DFT results

PtPd$_{2}$NiSi$_{4}$ in Pm, no. 6 was studied in DFT-LDA, where its DOS near E$_{F}$ (about ±0.2 eV) equals 0.258 states/eV per atom. Ag2Cu2SeTe in P4mm (on the lattice of Na2Cu2SeTe) was studied in GGA-PBEsol, where its DOS near E$_{F}$ (about ±0.2 eV) equals 0.147 states/eV per atom. Ba in Fm-3m was studied in PBE+SOC, where its DOS near E$_{F}$ (about ±0.2 eV) equals 1.675 states/eV per atom and its average Fermi velocity equals 2.394 10⁵ m/s. Within GGA-PBE, tantalum nitride in P6$_{3}$/mmc, no. 194 (fixed MoN cell) is found to have a DOS near E$_{F}$ (about ±0.2 eV) of 0.277 states/eV per atom and an average Fermi velocity of 4.863 10⁵ m/s. AgGaSTe in R3m, no. 160 was studied in SCAN, where its DOS near E$_{F}$ (about ±0.2 eV) equals 0.334 states/eV per atom and its average Fermi velocity equals 6.402 10⁵ m/s. Within GGA-PBE, Fe$_{3}$Sn in Fm$\bar{3}$m, no. 225 is found to have a DOS near E$_{F}$ (about ±0.2 eV) of 0.888 states/eV per atom, an average Fermi velocity of 3.303 10⁵ m/s, a spin polarization near the Fermi level of -44.49 %, a G$_{H}$ of 38.66 GPa, a Hill-averaged Young's modulus of 106.3 GPa and a C11 of 153.9 GPa. Within DFT-LDA, Ni2Pd2Si3Ge in Pm is found to have a DOS near E$_{F}$ (about ±0.2 eV) of 0.314 states/eV per atom. Within optB86b-vdW, PdPb$_{2}$ in I4/mcm, no. 140 (under biaxial strain of -0.5% in the (001) plane) is found to have a DOS near E$_{F}$ (about ±0.2 eV) of 0.491 states/eV per atom, a strain energy of 0.428 meV per atom and an average in-plane stress (tensile positive) of -0.594 GPa. TaWSSe$_{3}$ in P3m1, no. 156 was studied in optB88-vdW, where its DOS near E$_{F}$ (about ±0.2 eV) equals 0.436 states/eV per atom. Within GGA-PBE, TiSi in Cmmm is found to have a DOS near E$_{F}$ (about ±0.2 eV) of 0.547 states/eV per atom. Within GGA-PBEsol, InAuSb2 in P3m1 is found to have a DOS near E$_{F}$ (about ±0.2 eV) of 0.521 states/eV per atom and an average Fermi velocity of 6.586 10⁵ m/s. NiTa2 in Fm-3m (+1.6% uniaxial strain along [001]) was studied in LAK, where its DOS near E$_{F}$ (about ±0.2 eV) equals 1.160 states/eV per atom.